Computed values

[HSE] AuZnGa2 (Cmcm): electronic density of states near the Fermi level (within about 0.2 eV) = 0.244 states/eV per atom